{"formula": "tetragonal intermetallic Y5Ru4Ga(101) slab", "sg": "P4/mmm", "case": "13.3 Å thick film", "xc": "WC", "remark": "doubtful: it includes the strain energy of another functional's geometry", "surface energy σ [J/m²]": 1.92}
{"formula": "monoclinic LaPtGeSi(110) slab", "sg": "P2_1/m", "case": "9.0 Å thick film", "xc": "r2SCAN+D3(BJ)-ATM+SOC", "remark": "doubtful: it includes the strain energy of another functional's geometry", "surface energy σ [J/m²]": 1.55}
{"formula": "tetragonal intermetallic Sc4TiIn5(110) slab", "sg": "P4/mmm", "case": "6.6 Å thick film", "xc": "DFT-PBEsol", "surface energy σ [J/m²]": 1.17}
{"formula": "cubic thallium rhenium chloride (Tl2ReCl6)", "sg": "Fm-3m", "case": "(111)-oriented surface, 16.9 Å thick film", "xc": "BLYP", "remark": "not the ground state; doubtful: it includes the strain energy of another functional's geometry", "surface energy σ [J/m²]": 0.04}
{"formula": "tetragonal ZrGeO4(110) slab", "sg": "I4_1/amd", "case": "7.1 Å thick film", "xc": "AM05", "remark": "doubtful: it includes the strain energy of another functional's geometry", "surface energy σ [J/m²]": 1.07}
{"formula": "orthorhombic intermetallic Sr2In3(100) slab", "sg": "Fdd2", "case": "5.6 Å thick film", "xc": "DFT-PBEsol", "surface energy σ [J/m²]": 0.69}
{"formula": "tetragonal intermetallic Ta8Pt(100) slab", "sg": "I4/mmm", "case": "19.2 Å thick film", "xc": "DFT-HSE06", "remark": "doubtful: it includes the strain energy of another functional's geometry", "surface energy σ [J/m²]": 3.39}
{"formula": "cubic palladium thallium chloride (PdTl2Cl6)", "sg": "Fm-3m", "case": "(111)-oriented surface, 11.2 Å thick film", "xc": "DFT-r2SCAN", "surface energy σ [J/m²]": 0.09}
{"formula": "orthorhombic CdGaNO(010) slab", "sg": "Pca2_1", "case": "13.8 Å thick film", "xc": "DFT-r2SCAN", "surface energy σ [J/m²]": 1.02}
{"formula": "trigonal potassium cadmium bismuth chloride (KCdBiCl6)", "sg": "P312", "case": "(11-20)-oriented surface, 3.5 Å thick film", "xc": "DFT-r2SCAN", "surface energy σ [J/m²]": 0.23}
{"formula": "Rb2PdH4", "sg": "I4/mmm", "case": "(100) surface, 6.0 Å film", "xc": "DFT-HSE06", "surface energy σ [J/m²]": 0.19}
{"formula": "tetragonal cadmium mercury zinc telluride (Cd2Hg2ZnTe5)", "sg": "I-4m2", "case": "(100)-oriented surface, 9.1 Å thick film", "xc": "SevenNet-l3i5 (machine-learned potential)", "surface energy σ [J/m²]": 0.13}
{"formula": "monoclinic bismuth selenide (Bi2Se3)", "sg": "P2_1/m", "case": "(100)-oriented surface, 14.4 Å thick film", "xc": "DFT-HSE06", "surface energy σ [J/m²]": 0.08}
{"formula": "CdZnS2", "sg": "Pmn21", "case": "(110) surface, 13.7 Å film", "xc": "MACE-MPA-0 (machine-learned potential)", "surface energy σ [J/m²]": 0.30}
{"formula": "AuAg2S2", "sg": "I4/mmm", "case": "(101) surface, 7.2 Å film", "xc": "MACE-MPA-0 (machine-learned potential)", "surface energy σ [J/m²]": 0.23}
{"formula": "orthorhombic zirconium niobium antimonide (ZrNbSb)", "sg": "Pnma", "case": "(100)-oriented surface, 11.0 Å thick film", "xc": "r2SCAN+SOC", "remark": "doubtful: it includes the strain energy of another functional's geometry", "surface energy σ [J/m²]": 2.20}
{"formula": "orthorhombic titanium vanadium oxide (TiVO4)", "sg": "Imm2", "case": "(010)-oriented surface, 9.4 Å thick film", "xc": "CHGNet 0.3.0 (machine-learned potential)", "surface energy σ [J/m²]": 0.44}
{"formula": "YScCu", "sg": "P4/nmm", "case": "(100) surface, 11.1 Å film", "xc": "GAM", "remark": "doubtful: it includes the strain energy of another functional's geometry", "surface energy σ [J/m²]": 1.42}
{"formula": "monoclinic strontium cobalt rhenium oxide (Sr2CoReO6)", "sg": "P2_1/c", "case": "(010)-oriented surface, 8.3 Å thick film", "xc": "DFT-r2SCAN", "remark": "not the ground state; doubtful", "surface energy σ [J/m²]": 1.27}
{"formula": "rhombohedral cobalt platinum germanide (CoPtGe4)", "sg": "R-3m", "case": "(11-20)-oriented surface, 8.1 Å thick film", "xc": "DFT (LDA)", "remark": "doubtful: it includes the strain energy of another functional's geometry", "surface energy σ [J/m²]": 1.26}
{"formula": "rhombohedral strontium niobium oxide (SrNbO3)", "sg": "R-3c", "case": "(11-20)-oriented surface, 5.7 Å thick film", "xc": "DFT (LDA)", "remark": "doubtful: it includes the strain energy of another functional's geometry", "surface energy σ [J/m²]": 1.69}
{"formula": "Y2Sc3", "sg": "I4/mmm", "case": "(110) surface, 9.5 Å film", "xc": "DFT-HSE06", "remark": "doubtful: it includes the strain energy of another functional's geometry", "surface energy σ [J/m²]": 1.04}
{"formula": "MgScPt", "sg": "Pnma", "case": "(001) surface, 16.5 Å film", "xc": "DFT-PBEsol", "surface energy σ [J/m²]": 1.36}
{"formula": "tetragonal intermetallic YNi4Sn6(001) slab", "sg": "I-42m", "case": "9.3 Å thick film", "xc": "HSE12s", "remark": "doubtful: it includes the strain energy of another functional's geometry", "surface energy σ [J/m²]": 0.77}